{"formula": "Sn₄Zn₃BaO₁₂", "sg": "#204", "xc": "r2SCAN meta-GGA", "shear modulus μ [GPa]": 85.4, "Young's modulus [GPa]": 223, "Poisson ratio": 0.30, "ρ [g/cc]": 7.02, "hydrostatic bulk modulus [GPa]": 188, "universal anisotropy index A^U": 0.20}
{"formula": "MoLaPO", "sg": "#129", "xc": "r2SCAN meta-GGA", "shear modulus μ [GPa]": 45.0, "Young's modulus [GPa]": 119, "Poisson ratio": 0.32, "ρ [g/cc]": 6.49, "hydrostatic bulk modulus [GPa]": 111, "universal anisotropy index A^U": 1.3}
{"formula": "Al₂CaSiN₄", "sg": "#31", "xc": "r2SCAN meta-GGA", "shear modulus μ [GPa]": 94.3, "Young's modulus [GPa]": 241, "Poisson ratio": 0.28, "ρ [g/cc]": 3.23, "hydrostatic bulk modulus [GPa]": 178, "universal anisotropy index A^U": 0.48}
{"formula": "SrLaO₄", "sg": "#8", "xc": "r2SCAN meta-GGA", "shear modulus μ [GPa]": 26.9, "Young's modulus [GPa]": 71.2, "Poisson ratio": 0.32, "ρ [g/cc]": 4.85, "hydrostatic bulk modulus [GPa]": 62.5, "universal anisotropy index A^U": 0.70}
{"formula": "GaIrCa₂", "sg": "#160", "xc": "r²SCAN+rVV10", "shear modulus μ [GPa]": 10.9, "Young's modulus [GPa]": 29.6, "Poisson ratio": 0.36, "ρ [g/cc]": 5.06, "hydrostatic bulk modulus [GPa]": 24.8, "universal anisotropy index A^U": 2.6}
{"formula": "YHf3Rh4", "sg": "R-3m", "xc": "r2SCAN meta-GGA", "shear modulus μ [GPa]": 48.2, "Young's modulus [GPa]": 128, "Poisson ratio": 0.33, "ρ [g/cc]": 11.6, "hydrostatic bulk modulus [GPa]": 112, "universal anisotropy index A^U": 0.69}
{"formula": "In₂Au₃Sb₂", "sg": "#12", "xc": "r2SCAN meta-GGA", "shear modulus μ [GPa]": 20.3, "Young's modulus [GPa]": 56.0, "Poisson ratio": 0.38, "ρ [g/cc]": 10.5, "hydrostatic bulk modulus [GPa]": 74.4, "universal anisotropy index A^U": 1.4}
{"formula": "AlZnAuCu", "sg": "#216", "xc": "r2SCAN meta-GGA", "shear modulus μ [GPa]": 27.3, "Young's modulus [GPa]": 76.9, "Poisson ratio": 0.41, "ρ [g/cc]": 10.2, "hydrostatic bulk modulus [GPa]": 140, "universal anisotropy index A^U": 28}